{"compound": "Sc2GaAl2N5", "space_group": "R-3m", "method": "GGA-PBEsol", "directional harmonic mean hole mass ⟨1/mh*⟩⁻¹ [m0]": 0.575, "G_VRH [GPa]": 161.5, "VRH-averaged elastic modulus E [GPa]": 392.9, "elastic stiffness coefficient c11 [GPa]": 470.4, "elastic stiffness coefficient c12 [GPa]": 127.2}
{"compound": "SrCaPt3O8", "space_group": "R3m", "method": "GGA-PBE", "directional harmonic mean hole mass ⟨1/mh*⟩⁻¹ [m0]": 2.754}
{"compound": "rock-salt barium sulfide", "system": "+1.5% biaxial strain parallel to (001), zero out-of-plane strain", "method": "WC", "directional harmonic mean hole mass ⟨1/mh*⟩⁻¹ [m0]": 0.539, "energy difference ΔE with respect to the unstrained lattice [meV atom⁻¹]": 5.491, "average in-plane normal stress (+ tensile, − compressive) [GPa]": 1.727}
{"compound": "Ba2PbHfO6", "space_group": "P4/mmm", "method": "GGA-PBEsol", "remark": "doubtful", "directional harmonic mean hole mass ⟨1/mh*⟩⁻¹ [m0]": 1.031}
{"compound": "Al2TeSe", "space_group": "P-6m2", "method": "rev-vdW-DF2", "directional harmonic mean hole mass ⟨1/mh*⟩⁻¹ [m0]": 0.326}
{"compound": "SnCdO2", "space_group": "P4mm", "method": "GGA-PBEsol", "directional harmonic mean hole mass ⟨1/mh*⟩⁻¹ [m0]": 0.687}
{"compound": "Ba2ZrTiO6", "space_group": "Amm2", "system": "uniaxially strained by +1% along [100]", "method": "GLLB-SC", "remark": "doubtful", "directional harmonic mean hole mass ⟨1/mh*⟩⁻¹ [m0]": 1.528}
{"compound": "double perovskite strontium magnesium tungstate", "space_group": "I4/m", "system": "-3% (001) biaxial strain", "method": "r²SCAN", "remark": "doubtful", "directional harmonic mean hole mass ⟨1/mh*⟩⁻¹ [m0]": 8.135}
{"compound": "TaNbO5", "space_group": "P21/m", "system": "-0.8% (001) biaxial strain", "method": "GGA-PBE", "directional harmonic mean hole mass ⟨1/mh*⟩⁻¹ [m0]": 2.434, "energy difference ΔE with respect to the unstrained lattice [meV atom⁻¹]": 1.676, "average in-plane normal stress (+ tensile, − compressive) [GPa]": -2.137}
{"compound": "α-sodium hydroxide", "space_group": "Cmcm", "system": "uniaxially strained by -0.5% along [100]", "method": "GGA-PBE", "remark": "doubtful", "directional harmonic mean hole mass ⟨1/mh*⟩⁻¹ [m0]": 1.488}
{"compound": "HfSnZr2O6Se2", "space_group": "Fmm2", "method": "r²SCAN", "directional harmonic mean hole mass ⟨1/mh*⟩⁻¹ [m0]": 0.761}
{"compound": "In4AlPAs4", "space_group": "Cm", "method": "r²SCAN", "directional harmonic mean hole mass ⟨1/mh*⟩⁻¹ [m0]": 0.115}
{"compound": "SnSi4C5", "space_group": "R3m", "system": "+1% (0001) biaxial strain", "method": "GFN1-xTB (tight binding)", "directional harmonic mean hole mass ⟨1/mh*⟩⁻¹ [m0]": 1.207, "energy difference ΔE with respect to the unstrained lattice [meV atom⁻¹]": 3.478, "average in-plane normal stress (+ tensile, − compressive) [GPa]": 4.710}
{"compound": "GeSn3O4", "space_group": "P4mm", "system": "in the CdSn3O4 lattice", "method": "rVV10", "directional harmonic mean hole mass ⟨1/mh*⟩⁻¹ [m0]": 1.636}
{"compound": "HfZrSnO6", "space_group": "P3m1", "system": "at 2.5 GPa", "method": "GGA-PBE", "directional harmonic mean hole mass ⟨1/mh*⟩⁻¹ [m0]": 0.992}
{"compound": "GaAl2BP4", "space_group": "Cm", "method": "GGA-PBE", "directional harmonic mean hole mass ⟨1/mh*⟩⁻¹ [m0]": 0.468}